Calculated properties

1. rutile TiO2 (P42/mnm), Fe on Ti's site, charge 0, spin 2, about D2h symmetry, nucleus: Ti with 6 O at 1.93 to 1.99 Å, 2.9 Å from the atom with the most spin, mean of 2 alike: PBEsol on HSE06 geometries (remark: hardly checked against measurements for such a metal) isotropic part of the ⁴⁷Ti hyperfine tensor -2.27 MHz, titanium-47 axial hyperfine parameter b, defined by A∥ = a + 2b -0.36 MHz
2. β-trisilicon tetranitride (P63/m), H_i–Ti_Si pair, charge -2, spin 1/2, about Cs symmetry, nucleus: Ti with 1 H at 1.78 Å and 4 N at 1.93 to 2.07 Å, part of the defect and with the most spin: r2SCAN on HSE06 geometries (remark: transition-metal guests' couplings missed their lab check; much of the isotropic part may be the PAW potential's error; the orbital term is left out, and may be large; in a test radical the isotropic part was over 25% off the all-electron value) isotropic part of the ⁴⁷Ti hyperfine tensor 25.5 MHz
3. monoclinic HfO2 (P21/c), Ti on Hf's site, charge +1, spin 1/2, about C1 symmetry, nucleus: Ti with 7 O at 1.88 to 2.24 Å, part of the defect, 2.07 Å from the atom with the most spin: r2SCAN on HSE06 geometries (remark: transition-metal guests' couplings missed their lab check; much of the isotropic part may be the PAW potential's error; the orbital term is left out, and may be large; in a test radical the isotropic part was over 25% off the all-electron value) isotropic part of the ⁴⁷Ti hyperfine tensor 4.95 MHz
4. tetragonal SrTiO3 (I4/mcm), vacancy of O next to a vacancy of Sr, charge +1, spin 1/2, on the O site with 4 Sr and 2 Ti at a mean 2.49 Å, about C1 symmetry, nucleus: Ti with 6 O at 1.80 to 2.30 Å, 2.3 Å from the atom with the most spin: DD-PBE0 on HSE06 geometries (remark: this charge is never the stable one; some of the distortion may be the host's own) isotropic part of the ⁴⁷Ti hyperfine tensor 0.89 MHz, titanium-47 axial hyperfine parameter b, defined by A∥ = a + 2b -0.35 MHz, nuclear quadrupole coupling constant C_Q of ⁴⁷Ti 25.9 MHz, net spin within the atom's Voronoi cell -0.005 electrons